DFT results

When La on Hf's site in HfZrO4 (space group Cmmm) (with the pure elements as reservoirs) is calculated with r2SCAN with HSE06 band edges (remark: not checked against measurements), the midgap formation energy is 2.10 eV and the lowest-formation-energy charge state at midgap is -1 e.

When solid CH3GeNO (SMILES O=C=[N][GeH3]) (molecular crystal, space group Pnma, 4 formula units per primitive cell) is calculated with rev-vdW-DF2 (remark: this method missed its lab check on differences between like compounds; this functional's sublimation energies depend on the pseudopotentials), the ΔE_sub (static, no vibrations) is 53.5 kJ/mol, the enthalpy of sublimation at 298 K is 47.2 kJ/mol, the static sublimation energy without molecular relaxation is 58.1 kJ/mol and the ΔE_intra (crystal conformation → relaxed gas-phase conformation) is -4.6 kJ/mol.

When interstitial Co in h-BN (space group P63/mmc) is calculated with HSE06 (remark: a lower state may be missing; this method missed its lab check on levels), the FWHM at 300 K of the luminescence from hole capture by a centre of charge 0 is 0.71 eV.

When a vacancy on O's site in alpha-Al2O3 (space group R-3c) (neutral, 1e20 defects/cm³) is calculated with r2SCAN + T-matrix and Boltzmann transport (remark: this method missed its lab check; a lower structure may have been missed; this charge state may not be the stable one), the average phonon-defect scattering rate at 2 THz is 0.25 ns⁻¹, the average phonon-defect scattering rate at 3 THz is 1.3 ns⁻¹, the average phonon-defect scattering rate at 4 THz is 4.7 ns⁻¹, the average phonon-defect scattering rate at 6 THz is 90 ns⁻¹, the average phonon-defect scattering rate at 8 THz is 80 ns⁻¹ and the average phonon-defect scattering rate at 12 THz is 69 ns⁻¹.